DFT results

Compound & Space group & Case & Theory & Remark & Result \\
\hline
MoNi$_3$Zn$_2$ & P4/mmm & - & r2SCAN+rVV10 & - & density of states within about 0.2 eV of the Fermi level 0.532 states/eV per atom \\
Ti$_2$CN$_4$ & P-3m1 & - & DFT (PBEsol) & - & lowest optical phonon at the zone centre (negative if imaginary) 165.0 cm⁻¹; mean electronic relative permittivity 10.36; long-wavelength refractive index (mean over directions) 3.219 \\
LuSc$_2$InN$_4$ & I4/mmm & - & LAK & doubtful: it includes the strain energy of another functional's geometry & energy of formation -1.48 eV per atom \\
Li$_3$NbO$_4$ & I4/mmm & -0.75% biaxial strain in the (110) plane & TM & - & energy relative to the unstrained cell 1.049 meV/atom; mean in-plane stress, positive in tension -1.948 GPa \\
TaAl2Cu & P4/mmm & - & SevenNet-l3i5 (machine-learned potential) & - & volume 14.8 Å³ per atom \\
LaTiBiO$_6$ & P312 & - & OFR2 & - & mean electron mass 0.59 electron masses \\
Si$_5$CGe$_4$ & R3m & -3% uniaxial strain along [0001], other dimensions held & WC & - & density of states within about 0.2 eV of the Fermi level 0.077 states/eV per atom \\
BaGa$_2$Te$_4$ & Cccm & - & DFT (r2SCAN) & - & volume 36.1 Å³ per atom \\
Sn$_4$SSe$_2$Te & P4/mmm & - & BEEF-vdW & - & energy of formation -0.39 eV per atom \\
antiperovskite Sr$_3$SnO & Pm-3m & - & DFT (PBEsol) & - & volume 26.5 Å³ per atom \\
MgB$_2$Se$_2$S$_2$ & Cm & - & DFT (PBEsol) & - & static permittivity 13.2 \\
NaAgPtH$_6$ & P312 & - & DFT (PBEsol) & without LO-TO splitting & top optical phonon 2020 cm⁻¹ \\